DFT results

compound  symmetry  case  method  remark  result
gaseous WF5(NH2)⁺  -  doublet, cation of: amidopentafluorotungsten  ωB97X-D3(BJ)  -  shortest distance from the central tungsten atom to a ligand fluorine atom 1.789 Å; longest center-to-ligand W–F distance 1.814 Å; W-N internuclear distance 2.221 Å; narrowest F–W–F angle 89 °; maximum bond angle θ(F-W-F) 164 °; min ∠F-W-N 81 °
single V adatom on a free-standing pristine 1T-PtSe2 monolayer  -  -  r2SCAN+rVV10  this method missed its lab check  E_ads at the most favorable site, referenced to the isolated atom, positive for binding 4.31 eV; transition-state energy relative to the isolated atom, for passage through the sheet -2.67 eV; most favorable site energy measured from bulk vanadium 0.60 eV; energy relative to bulk V at the transition state for passing through 2.24 eV
cleavage of the Si–Si bond in the Si cluster model Si(SiH3)2F-SiH3 by aqueous OH⁻  -  3 extra explicit H2O, [etchant] = 1 M, associative pathway  r2SCAN-D4/SMD//B3LYP-D4  this method missed its lab check  ΔG of the reactant complex vs. separated reactants (25 °C) 19.1 kJ mol⁻¹; free energy of intermediate 1 (adduct) at 25 °C with respect to the separated reactants -6.4 kJ mol⁻¹; G(INT2) − G(separated reactants) at 25 °C (bond broken, new group on the center) 7.5 kJ mol⁻¹; free energy of the H-transfer transition state TS3 relative to the isolated reactants at 25 °C 4.8 kJ mol⁻¹; G_rel of the product complex (25 °C, reference: infinitely separated reactants) -99.5 kJ mol⁻¹
thermal ALD of Mo on Mo(110) from MoO2(acac)2, then O3, then H2  -  doses: 10 Pa for 2 s then 100 Pa for 10 s then 100 Pa for 10 s, with 5 s purges, acac: acetylacetonate  a mean-field microkinetic model on RPBE//rev-vdW-DF2 (worse than guessing on published processes)  this model missed its lab check; the model has no sink for the precursor's carbon, so any that stays limits growth; saturation is unsure, as dense layers rebuild the surface; no growth of Mo; that may be false, as this functional puts deposition too far uphill  net Mo GPC at 400 °C 0.00 atoms/nm²
reaction Al(Me-amd)* → Al* + Me-amd* on Al/Sc-terminated Al3Sc(111)  -  Me-amd: N,N'-dimethylacetamidinate  r2SCAN+rVV10//rev-vdW-DF2  this method puts whole depositions too far uphill  ΔE_rxn (species adsorbed separately) -0.04 eV
clean Ru(0001) surface  -  surface Ru atom (bonded to H and 9 Ru; level with the adsorbate-free surface's top heavy atom; one of 2 alike) beside the adsorbed product of the step Cu(acac)2 → Cu(acac)* + acac*, 0.99 nm⁻² coverage  r2SCAN on r2SCAN+rVV10 geometries  the product may have lower forms  ground-state QTAIM charge of Ru 0.02 e; Bader charge on Ru in the core-hole state, including the charge of the hole -0.25 e
monoclinic HfO2  P21/c  Tc on Hf's site, net spin 1 μB at charge +2 and 2 μB at charge +1  DD-r2SCAN + one-dimensional multiphonon theory with HSE06 coupling  the host also self-traps holes; such values missed their lab check badly, and real capture can be far faster  direct nonradiative multiphonon hole capture cross section at T = 300 K, initial charge state +1 6.8e-19 cm²
titanium disilicide  Fddd, no. 70  C_{i} defect, a shortest, b intermediate, c longest  DFT (PBEsol)  not checked against measurements  formation energy relative to the most stable C site in the extreme Ti-rich limit, where a native defect has zero formation energy 0.00 eV; formation energy relative to the most stable C site in the extreme Si-rich limit, where a native defect has zero formation energy 0.00 eV; defect formation energy relative to the lowest-energy C site, with chemical potentials halfway between their extremes 0.00 eV